{"compound": "F segregated at the Σ5 (310)[001] symmetric tilt grain boundary in fcc Al", "system": "solute coverage of one atom per 1.01 nm²", "method": "r2SCAN meta-GGA", "remark": "not checked against measurements", "free-surface segregation energy from its most stable form, off the lattice sites beside an empty Al site, in bulk Al (negative if bound) (solute at its most stable site on either fracture surface) [eV]": -2.09}